Simulation summary

Crystal, System, Functional, Remark, ²⁷Al nuclear quadrupole coupling constant (NQCC) [MHz], Local spin population from Voronoi analysis [electrons]
w-aluminum nitride, "H_i–Li_Al, charge +1, spin 1, about Cs symmetry, nucleus: Al with 4 N at 1.87 to 1.90 Å, 1.9 Å from the atom with the most spin, mean of 4 alike", DD-PBE0 on HSE06 geometries, the ground state is unsure, 4.31, -0.002